Calculated properties

1. quartz (silicon(IV) oxide) (space group P3221), complex formed by Zr replacing Si and an O interstitial, charge +1, spin 1/2, about C1 symmetry, nucleus: Si with 4 O at 1.60 to 1.62 Å, 3.61 Å from the atom with the most spin: r²SCAN on HSE06 geometries (remark: the isotropic part lacks core polarization) isotropic HFCC of ²⁹Si 1.06 MHz, axial component b of the ²⁹Si hyperfine tensor (A∥ = a + 2b) -0.30 MHz
2. bare (10-10) facet of GaN, band of the antisymmetric Ga-N stretch of N bonded to three Ga and Hf (mixed with the skeletal bend at Ga bonded to four N; the 3rd highest in wavenumber of 3 such; 3 modes per cell) at the reacting site after the step Hf(NMe2)4 → Hf(NMe2)3* + NMe2*, 1.0 nm² supercell: DFT-PBEsol (remark: the product may have lower forms) mean harmonic wavenumber weighted by IR intensity 478 cm^-1
3. the gas-phase dissociative ionization e⁻ + TiEt4 → TiEt3 + C2H5⁺ + 2 e⁻: r²SCAN-D4//ωB97X-D3(BJ) (remark: not checked against measurements) minimum energy thermochemically required for the reaction at 0 K 10.77 eV
4. Na/Ga co-substituted wurtzite ZnO with cation-site fractions of 4.17% Na and 4.17% Ga, stress-free, one Zn44Na2Ga2O48 SQS, most favourable unconstrained ferroelectric reversal path identified in a cell of 48 f.u.: HSE06 on r²SCAN+rVV10 geometries (remark: not checked against measurements) ferroelectric switching barrier 49.0 meV per formula unit
5. TaH2F3 + H2 → TaH3F2 + HF (gas-phase protonolysis): ωB97X-D3(BJ) entropy of the singlet transition state relative to the separated reactants at 298 K and 1 bar -116.9 J/(mol K), zero-point energy correction to the activation enthalpy from separated reactants (singlet pathway) 12.8 kJ/mol
6. a-InGaZnO (In:Ga:Zn = 2:3:1), O atom (bonded to 2 In, 1 Ga and 1 Zn at 1.97 to 2.41 Å), no defects, quench #4: DFT-r2SCAN (remark: such values missed their lab check; a learned potential made the glass) C_Q(¹⁷O) 5.65 MHz, electric-field-gradient (EFG) asymmetry η 0.23
7. cubic boron monophosphide, La replacing B, off-site La, q = +1, total spin moment 1 μB: DFT-r2SCAN (remark: rough, as its electronic state depends on the k-points) La–P distance for the 2 nearest P atoms among the neighbors of La and of its initial site 2.53 angstrom, lanthanum–phosphorus separation (3rd closest P atom neighbouring La or its initial position) 2.62 angstrom, interatomic distance between La and the 4th nearest of the phosphorus atoms neighboring it or its starting position 2.73 angstrom, shortest La–B distance among the neighbors of La and of its initial site 2.77 angstrom
8. reaction MoO(Cp)* → Mo(Cp)* + O* on Mo(110): harmonic transition-state theory on RPBE//rev-vdW-DF2 (remark: an adsorbate's ring lies on the surface, and has nearly left its metal; the barrier may be too low, as DFT didn't follow the whole path) log10 of the reverse reaction rate per site in s⁻¹ at unit coverages and 300 °C 5.9
9. amorphous HfF4 (a-HfF4), ligand transfer F* + BBr3 → Br* + BFBr2, which hands Br to a top Hf atom (originally bonded to 6 F), surface unit cell of 1.39 nm²: rev-vdW-DF2//r²SCAN+rVV10 (remark: r2SCAN+rVV10 missed its lab check on barriers; one site of one small amorphous model) ETS − EIS 0.04 eV, transition state energy with respect to the separated reactants -0.21 eV, reverse activation energy from the adsorbed products 0.30 eV
10. ZrO2(-111) (monoclinic, hydroxylated, bridging OH at 4.5 nm⁻²), surface Zr atom (bonded to 6 O, and to Cl of the adsorbate; 1.5 Å below the adsorbate-free surface's top heavy atom; one of 2 alike) beside intact adsorbed TiCl4, 0.75 nm⁻² coverage: HSE06 ΔSCF on r²SCAN+rVV10 geometries (remark: its lab check passed, but had no case like this; a bond of the surface opens; less sure for a transition metal in a compound) Zr 3d5/2 binding energy shift relative to the substrate peak 0.16 eV
11. 2H-aluminium nitride, N interstitial, net magnetization 0 μB (q = +3), 1 μB (q = +2): HISS (remark: the carrier changes its orbital on the way; such barriers missed their lab check, and real ones can be far lower) hole capture barrier Eb (classical, CCD, initial charge state q = +2) 0.34 eV, Marcus activation energy for hole capture by the defect in charge state +2 0.22 eV
12. InGaZnO4 (R3m) with W on 4% of the Zn sites (4.9×10²⁰ cm⁻³), crystal with Ga and Zn in separate layers, periodic array of neutral dopants, at the undoped r2SCAN lattice, site symmetry 3m, no spin-orbit coupling: LAK on r²SCAN geometries (remark: not checked against measurements) root-mean-square matrix element for electron scattering by dopants, multiplied by the cell volume, at wavevector transfer 0.50 Å⁻¹ and 0.80 eV from the band edge 73 eV Å³
13. a-InGaZnO (In:Ga:Zn = 3:1:1), Zn atom (bonded to 4 O; 2.42 Å from the defect) at an O vacancy with one H 2.7 Å away (charge -1; as H on metal; the missing O was bonded to 2 In and 1 Ga; the metals nearest to the vacant site are In at 1.5 Å, Ga at 1.7 Å, In at 2.9 Å, Zn at 3.2 Å and In at 3.3 Å): DFT-r2SCAN (remark: such values missed their lab check; a learned potential made the glass; metals trap two of the electrons, and in HSE06 such forms are almost never as stable as charge +1; includes a lasting rearrangement of the glass; the sign means little, as η is near 1) ⁶⁷Zn quadrupole coupling constant (C_Q) 17.8 MHz, electric-field-gradient (EFG) asymmetry η 0.96
14. clean InAs(001)-β2(2×4), reaction Sb2(g) → Sb2* (adsorption of a growth species), 2.96 nm² cell: r²SCAN+rVV10 (remark: not checked against measurements) adsorption energy E_ads (negative if bound) -1.87 eV
15. ligand-exchange equilibrium [Ge(C2H3O2)(OH)4]⁻ + C2H4O2 ⇌ [Ge(C2H3O2)2(OH)3]⁻ + H2O in water, ligand, in any protonation state: acetate: ωB97M-V/SMD//B3LYP-D4 with 12 explicit outer waters (remark: not checked against measurements, and ωB97M-V/SMD's mean absolute error on binding constants is 2.5 log units) log Keq at 25 °C 1.0, standard-state reaction Gibbs free energy (25 °C) -5.8 kJ/mol
16. decomposition of Al(C2H5)3F* to Al(C2H5)2F* + C2H5* on D0₂₃-structured (I4/mmm) ZrAl3(110) with Al termination: harmonic transition-state theory on rev-vdW-DF2 (remark: this method missed its lab check on barriers) lg(k_fwd/s⁻¹) at 200 °C 7.5, lg(k_fwd/s⁻¹) at 300 °C 8.5, lg(k_fwd/s⁻¹) at 400 °C 9.3, log10 of the reverse reaction rate per site in s⁻¹ at unit coverages and 300 °C 5.1